Task: estimate the r²SCAN+rVV10 result for a lone Mo atom adsorbed on Au(111) with both in-plane lattice constants expanded by 1.5%.
Answer: shortest distance to an Au atom at the transition state of the lowest-barrier hop 2.66 Å, adatom height at the transition state of the easiest hop, relative to the clean surface's outermost atom 1.96 Å, Bader charge at the transition state for the most favourable hop 0.70 e and unsigned Hirshfeld spin moment of the adatom in the transition state for the easiest hop 4.13 Bohr magnetons